When the gas-phase reaction SiI(NMe2)3 → Si(NMe2)3 + I is calculated with PBE0-D3(BJ), the Si-I internuclear distance to the outgoing ligand in the undissociated reactant is 2.524 Å, the total bond order to the leaving ligand (Wiberg-Mayer analysis) is 0.76, the relaxed force constant of the breaking bond is 125 N/m, the atoms-in-molecules (AIM) charge on the leaving ligand in the reactant is -0.67 e and the De to unrelaxed fragments is 381 kJ/mol.